Simulation summary

compound; case; functional; remark; result
gaseous WF(OH); name: fluoro(hydroxo)tungsten; G0W0@ωB97X-D3(BJ)//ωB97X-D3(BJ); "not checked against measurements; a ground state's spin is unsure"; "binding energy of occupied level 7 (counted from the highest, with levels of like energy grouped) 19.5 eV; binding energy of occupied level 8 (counted from the highest, with levels of like energy grouped) 31.8 eV; binding energy of occupied level 9 (counted from the highest, with levels of like energy grouped) 36.2 eV"
CH3 on Cp-precovered Rh(111) (1.9 Cp/nm²); A = 1.57 nm²; rev-vdW-DF2; "this method missed its lab check on clean surfaces; the clean surface's cell may differ in width"; change in adsorption energy from the clean surface (positive if weaker) 0.13 eV
(2×1) Si(100) with one chlorine atom chemisorbed on each atom of the surface dimers; "etch step Cl(g) → Cl (on the site's own Si), with the surface's Ge-Si parted (the first reaction of Cl• near the Si-Si back bond of (*Ge)(*Si)SiCl2; once the site has reacted with 1 Cl2; Ge in place of one of the site's Si neighbours), in-plane cell area of 1.18 nm²"; r²SCAN+rVV10; includes the strain of a crowded layer; "change in the cell's outward dipole (at the transition state, from the surface before the step) -0.22 e Å; Hirshfeld charge of the reacting Si atom (at the transition state) 0.21 e; Hirshfeld charge of the reacting Cl atom (at the transition state) -0.20 e; change in the cell's outward dipole (with the products adsorbed, from the surface before the step) 0.02 e Å"
N/RhAl(110) (Al–Rh-terminated surface); N areal density 1.3 nm⁻², minimum-energy site; rev-vdW-DF2; -; "largest displacement of a host atom 0.26 Å; strain energy of the host lattice 0.31 eV"
bond-breaking step CHOH* → CH* + OH* on η2-CuAl(001) (b < c < a) terminated in Al/Cu; -; harmonic transition-state theory on optB88-vdW//rev-vdW-DF2; the same calculation in rev-vdW-DF2 missed its lab check on barriers; "log10 of the forward rate constant in s⁻¹ (200 °C) 11.9; log10 of the forward rate constant in s⁻¹ (300 °C) 12.2; log10 of the forward rate constant in s⁻¹ (400 °C) 12.4; log10 of the backward rate constant in s⁻¹ (300 °C, per site at unit coverages) -1.6"
indium antimonide InSb; Co interstitial defect (Co_i); r²SCAN+rVV10; -; Bader charge of the Co atom (defect charge +1) 0.21 e
HfCp(NH)Cl2 adsorbed on Hf/N-terminated HfN(100); -; rev-vdW-DF2; -; "shortest bond from adsorbate Hf to surface N 2.25 Å; shortest bond from adsorbate Hf to surface Hf 3.13 Å; shortest bond from adsorbate C to surface Hf 2.87 Å; shortest bond from adsorbate Cl to surface Hf 2.54 Å; shortest bond from adsorbate N to surface Hf 2.05 Å; longest Hf-C bond length within the adsorbate 2.57 Å"
adsorbed Cu monomer at a type-B step (triangular microfacet) on Os(0001); -; transition-state theory on r²SCAN+rVV10; this method missed its lab check on barriers; "rate per path of hopping on the terrace (25 °C) 3e+09 s⁻¹; rate per path of hopping on the terrace (100 °C) 1.1e+10 s⁻¹; rate per path of hopping on the terrace (250 °C) 5.2e+10 s⁻¹"